{"compound": "SnSbTeSeI", "space_group": "P321, #150", "method": "r2SCAN+rVV10", "V/N [Å3/atom]": 33.8}
{"compound": "KYAu4", "space_group": "P6/mmm", "method": "r2SCAN", "V/N [Å3/atom]": 25.7}
{"compound": "PtSi2", "space_group": "Fm-3m", "method": "r2SCAN", "V/N [Å3/atom]": 16.0}
{"compound": "MgCdPtO4", "space_group": "Cc, #9", "method": "r2SCAN", "V/N [Å3/atom]": 12.2}
{"compound": "Ti4NiAg5", "space_group": "P4/mmm", "method": "r2SCAN", "V/N [Å3/atom]": 16.4}
{"compound": "KPd11Ag24", "space_group": "Cm, #8", "method": "r2SCAN", "V/N [Å3/atom]": 16.8}
{"compound": "Nb2Mo4PdHg5C4", "space_group": "P-3m1, #164", "method": "r2SCAN", "V/N [Å3/atom]": 15.1}
{"compound": "LiMg2MnN4", "space_group": "Pmn21", "system": "no spin", "method": "r2SCANh", "V/N [Å3/atom]": 11.6}